Computed values

formula, case, functional, remark, result
α-cristobalite SiO2(101) surface with 4.9 single silanol groups per nm², "band of the umbrella of CH3 bonded to O (2 modes per cell) at the reacting site after the step O-Hf(OMe)3* → O-HfH(OMe)2* + H2C=O (earlier: Hf(OMe)4 monomer binds at O-H and loses OMe as MeOH), 1.6 nm² cell", DFT-PBEsol, "not checked against measurements; another conformer than in r2SCAN+rVV10; the product may have lower forms; rough, from few k-points", "infrared intensity (per cell, summed over both in-plane directions) 3.1 km/mol"
"HfO2(-111) (monoclinic, hydroxylated, terminal OH 2.3/nm², bridging OH 2.3/nm²)", "band of the antisymmetric S-O stretch of O bonded to Hf and S (one mode per cell) at the reacting site after the step OH* + MeSO3H → O3SMe* + H2O, 1.3 nm² cell", r2SCAN+rVV10, not checked against measurements; the product may have lower forms, "infrared intensity (per cell, field normal to the surface) 8.0 km/mol"
(2×1)-reconstructed Si0.5Ge0.5(100) surface with each dimer atom capped by a single Cl, "band of the Si-Cl stretch of Cl bonded to Si (4 modes per cell), 1.2 nm² cell", DFT-PBEsol, "not checked against measurements; one random arrangement of the alloy; rough, from few k-points", "infrared intensity (per cell, summed over both in-plane directions) 73 km/mol"
"Si3N4 (amorphous, surface NH2: 4.3 nm⁻², surface NH: 4.3 nm⁻²)", "band of the scissor of NH2 bonded to Si (3 modes per cell) at the reacting site before the step N-H* + Hf(NMe2)4 → N-Hf(NMe2)3* + HNMe2, 1.2 nm² cell", r2SCAN+rVV10, "not checked against measurements; one small patch, and a learned potential made the glass", "infrared intensity (per cell, field normal to the surface) 71 km/mol"
(2×1)-reconstructed Si(100) surface with each dimer atom capped by a single H, "band of the antisymmetric C-H stretch of CH3 bonded to C (the lower in wavenumber of 2 such; 4 modes per cell) at the reacting site after the step Si-H* + Ir(acac)3 → Si-Ir(acac)2* + Hacac, 1.2 nm² cell", r2SCAN+rVV10, not checked against measurements; the product may have lower forms, "infrared intensity (per cell, field normal to the surface) 8.4 km/mol"
bare Mo(110) surface, "band of the rock of CH3 bonded to three Mo (mixed with the torsion of CH3 bonded to three Mo; the lower in wavenumber of 2 such; one mode per cell) at the reacting site after the step AlMe2(OiPr) → AlMe(OiPr)* + Me*, 1.1 nm² cell", DFT-PBEsol, not checked against measurements; the product may have lower forms, "infrared intensity (per cell, field normal to the surface) 0.0 km/mol"
bare Ru(0001) surface, "band of the twist of CH2 bonded to N and Ru (mixed with the rock of CH2 bonded to N and Ru; rock of CH3 bonded to N; one mode per cell) at the reacting site after the step NMe2* → MeN=CH2* + H* (earlier: NMe2 is adsorbed alone), 1.0 nm² cell", rev-vdW-DF2, not checked against measurements; the product may have lower forms, "infrared intensity (per cell, field normal to the surface) 0.0 km/mol"
bare Ta(110), "band of the symmetric Ta-C stretch of CH bonded to two C and two Ta (the lower in wavenumber of 2 such; 2 modes per cell) at the reacting site after the step RuCp2 → Ru(C5H5)* + C5H5*, 1.2 nm² cell", rev-vdW-DF2, not checked against measurements; the product may have lower forms, "infrared intensity (per cell, field normal to the surface) 0.0 km/mol"
hydroxyl-covered monoclinic ZrO2(001) with 7.5 bridged OH groups per nm², "band of the O-H stretch of OH bonded to two Zr (one mode per cell) at the reacting site after the step O-H* + HfCl4 → O-HfCl3* + HCl, 1.1 nm² cell", DFT-PBEsol, not checked against measurements; the product may have lower forms, "infrared intensity (per cell, field normal to the surface) 27 km/mol"
a-Ta2O5 (4.7 OH/nm²), "band of the bend of OH bonded to Ta (the 3rd highest in wavenumber of 3 such; one mode per cell), 1.3 nm² cell", r2SCAN+rVV10, "not checked against measurements; one small patch, and a learned potential made the glass; less sure, as it couples to atoms that were held", "infrared intensity (per cell, field normal to the surface) 24 km/mol"
bare Al(111) surface, "band of the symmetric N-C stretch of CH3 bonded to N (one mode per cell) at the reacting site after the step SiMe3* → SiMe2* + Me* (earlier: SiMe3(NMe2) dissociates at its bond to NMe2), 1.1 nm² cell", r2SCAN+rVV10, not checked against measurements; the product may have lower forms, "infrared intensity (per cell, field normal to the surface) 14 km/mol"
bare InP(110), "band of the In-Cl stretch of Cl bonded to In (one mode per cell) at the reacting site after the step HfCl4 → HfCl3* + Cl*, 1.5 nm² cell", rev-vdW-DF2, not checked against measurements; the product may have lower forms, "infrared intensity (per cell, field normal to the surface) 3.9 km/mol"
a-InGaZnO4 (6.9 OH/nm²), "band of the antisymmetric Zn-O stretch of O bonded to Al and two Zn (mixed with the skeletal bend at Al bonded to two Cl and two O; one mode per cell) at the reacting site before the step O-H* + O-AlCl2* → (O)2AlCl* + HCl (earlier: AlCl3 monomer binds at O-H and loses Cl as HCl), 1.2 nm² cell", rev-vdW-DF2, "not checked against measurements; one small patch, and a learned potential made the glass; other bonds also changed, which the equation doesn't show", "infrared intensity (per cell, field normal to the surface) 2.5 km/mol"
"Ge(100)-(2×1), with one SH and one H on each dimer, and every SH on the same side of the row", "band of the antisymmetric Hf-Cl stretch of Cl bonded to Hf (one mode per cell) at the reacting site after the step S-H* + HfCl4 → S-HfCl3* + HCl, 1.3 nm² cell", DFT-PBEsol, not checked against measurements; the product may have lower forms, "infrared intensity (per cell, field normal to the surface) 1.9 km/mol"
hydroxylated α-Al2O3(0001) (15.3 bridging OH/nm²), "band of the antisymmetric Al-O stretch of O bonded to two Al and Hf (mixed with the skeletal bend at Al bonded to six O; antisymmetric Al-O stretch of OH bonded to two Al; one mode per cell) at the reacting site after the step O-H* + Hf(OMe)4 → O-Hf(OMe)3* + MeOH, 1.4 nm² cell", DFT-PBEsol, "not checked against measurements; the product may have lower forms; less sure, as it couples to atoms that were held", "infrared intensity (per cell, field normal to the surface) 42 km/mol"
bare Ir(111) surface, "band of the rock of CH3 bonded to Si (the highest in wavenumber of 3 such; 3 modes per cell) at the reacting site before the step Cl* + SiMe3* → SiMe3Cl (earlier: SiMe3Cl dissociates at its bond to Cl), 1.0 nm² cell", rev-vdW-DF2, not checked against measurements, "infrared intensity (per cell, field normal to the surface) 56 km/mol"